{"compound": "tetragonal CdSiAs₂(110)/tetragonal Si₃Ge(210) [diamond structure (310)] heterojunction", "method": "r²SCAN+rVV10 with HSE06 band edges", "valence band offset (CdSiAs₂ relative to Si₃Ge) [eV]": -0.555, "conduction band offset (CdSiAs₂ relative to Si₃Ge) [eV]": 0.0735}
{"compound": "orthorhombic ordered CaGe₀.₇₅Si₀.₂₅", "space_group": "Pmm2", "method": "DFT (r2SCAN)", "elastic shear modulus [GPa]": 39, "tensile modulus [GPa]": 94}
{"compound": "tetragonal MgF₂(110)/cubic Mg₂Sn(110) heterojunction, fit 2", "method": "r²SCAN+rVV10 with HSE06 band edges", "valence band offset (MgF₂ relative to Mg₂Sn) [eV]": -7.63, "conduction band offset (MgF₂ relative to Mg₂Sn) [eV]": 1.96}
{"compound": "hexagonal La(0001)/hexagonal ZnO(0001)A", "method": "r²SCAN+rVV10", "minimum atom–atom distance between film and substrate [angstrom]": 2.28, "interface dipole potential step ΔV [eV]": -0.556}
{"compound": "hexagonal NbSe₂(0001)/hexagonal Ti₃AlC₂(0001)", "method": "r²SCAN+rVV10", "work of separation W_sep [J/m^2]": 3.10, "minimum atom–atom distance between film and substrate [angstrom]": 2.48, "ΔΦ (NbSe₂ relative to Ti₃AlC₂) [eV]": 0.977}
{"compound": "tetragonal Re₆ZnAl₂", "space_group": "I4/mmm", "method": "DFT (r2SCAN)", "formation energy [eV per atom]": -0.2}
{"compound": "cubic RhSi(111)/cubic HgF₂(111)", "method": "r²SCAN+rVV10", "remark": "this method failed a lab check: work of separation", "work of separation W_sep [J/m^2]": 1.95}
{"compound": "R-3m YOF(0001) on R-3m NaInS2(10-11)", "method": "r²SCAN+rVV10 with HSE06 band edges", "valence band offset (YOF relative to NaInS₂) [eV]": -1.44, "conduction band offset (YOF relative to NaInS₂) [eV]": 2.41}
{"compound": "Nb(110) on a ThO₂(111) (fluorite type) substrate", "method": "r²SCAN+rVV10", "interfacial separation [angstrom]": 1.58}
{"compound": "P42/mnm MgF2(100) on Fm-3m NaBr(100)", "method": "r²SCAN+rVV10 with HSE06 band edges", "valence band offset (MgF₂ relative to NaBr) [eV]": -4.78, "conduction band offset (MgF₂ relative to NaBr) [eV]": -0.481}
{"compound": "hexagonal Ti(0001)/cubic C(100), fit 3", "method": "r²SCAN+rVV10", "minimum atom–atom distance between film and substrate [angstrom]": 2.09, "interface dipole potential step ΔV [eV]": -0.222}
{"compound": "cubic FeRh(110)/cubic ZnTe(110)", "method": "r²SCAN+rVV10", "remark": "this method failed a lab check: work of separation", "work of separation W_sep [J/m^2]": 1.59}
{"compound": "hexagonal Y₅Si₃(0001)/tetragonal TiAlN₂(001) [rock salt (100)], fit 4", "method": "r²SCAN+rVV10", "work of separation W_sep [J/m^2]": 1.75, "minimum atom–atom distance between film and substrate [angstrom]": 2.13, "ΔΦ (Y₅Si₃ relative to TiAlN₂) [eV]": 2.13}
{"compound": "a-SiO₂/a-HfO₂ interface with Eu–Sr oxide interlayer (cation ratio 50:50)", "method": "DFT (r2SCAN)", "remark": "a learned potential made the glass", "ΔVt [V]": -0.838, "added stack thickness Δt [angstrom]": 2.64, "per-cation energy referenced to the corresponding crystalline oxide [eV]": -0.671}
{"compound": "Fm-3m CdF2(111) on C2221 Y3TaO7(110)", "method": "r²SCAN+rVV10 with HSE06 band edges", "valence band offset (CdF₂ relative to Y₃TaO₇) [eV]": -2.66, "conduction band offset (CdF₂ relative to Y₃TaO₇) [eV]": -2.50}
{"compound": "orthorhombic CuSbS₂(001)/cubic SrZrO₃(100) heterojunction", "method": "r²SCAN+rVV10 with HSE06 band edges", "valence band offset (CuSbS₂ relative to SrZrO₃) [eV]": 1.13, "conduction band offset (CuSbS₂ relative to SrZrO₃) [eV]": -2.08}
{"compound": "rhombohedral Sb(011̄5)/tetragonal GeO₂(100) stack, fit 2", "method": "r²SCAN+rVV10 with HSE06 band edges", "remark": "this method failed a lab check: a barrier's change between two metals on one substrate", "electron Schottky barrier [eV]": -0.134, "hole Schottky barrier [eV]": 3.88}
{"compound": "P-6m2 ZrTe(11-20) on Imma Ca3GeO(110)", "method": "r²SCAN+rVV10 with HSE06 band edges", "remark": "this method failed a lab check: a barrier's change between two metals on one substrate", "electron Schottky barrier [eV]": 0.399, "hole Schottky barrier [eV]": 0.211}
{"compound": "cubic ZnTe(110)/orthorhombic LaOS(201) heterojunction", "method": "r²SCAN+rVV10 with HSE06 band edges", "valence band offset (ZnTe relative to LaOS) [eV]": 0.462, "conduction band offset (ZnTe relative to LaOS) [eV]": -0.0170}
{"compound": "cubic NdCd(100)/cubic CdF₂(111), fit 3", "method": "r²SCAN+rVV10", "remark": "this method failed a lab check: work of separation", "work of separation W_sep [J/m^2]": 3.05}
{"compound": "interface between Cr and BeTe(001)", "method": "DFT (r2SCAN)", "interface energy per unit area [J/m^2]": 2.10}
{"compound": "orthorhombic V₅B₆", "space_group": "Cmmm", "system": "(081) face", "method": "DFT (r2SCAN)", "workfunction [eV]": 4.7}
{"compound": "cubic Na(100)/cubic MgO(100), fit 2", "method": "r²SCAN+rVV10", "minimum atom–atom distance between film and substrate [angstrom]": 2.76, "interface dipole potential step ΔV [eV]": 0.757}
{"compound": "trigonal GeO₂(101̄0)/tetragonal Ba₃SiO₅(110)", "method": "r²SCAN+rVV10", "work of separation W_sep [J/m^2]": 2.92, "minimum atom–atom distance between film and substrate [angstrom]": 1.73, "interface dipole potential step ΔV [eV]": 1.98}